First-principles data

* diffusion of the Ge interstitial or interstitialcy along the Σ7 (321)[-111] symmetric tilt grain boundary in diamond-cubic Si, charge 0: r2SCAN (remark: not checked against measurements) segregation energy with respect to the identical defect in bulk silicon (negative = favourable) -2.71 eV